First-principles data

Formula & System & Functional & Remark & H/D KIE for the reverse step at 125 °C & H/D KIE for the reverse step at 400 °C \\
\hline
threefold-coordinated C atom (Si_3≡C•) near the interface of SiO$_{2}$ on polar 4H-SiC faces & 0.8 Å into the 4H-SiC from interface 2, the C face, (000-1), of 4H-SiC against SiO2, total charge 0, reaction: C• + H2 → C-H + H & r2SCAN + harmonic transition-state theory & one path at one site in one model; the H2 is bound to the site; the released atom ends up bonded, not free; only H's modes are counted, with one too many at the saddle; no tunnelling; the same calculation in HSE06 missed its lab check & 3.9 & 1.9 \\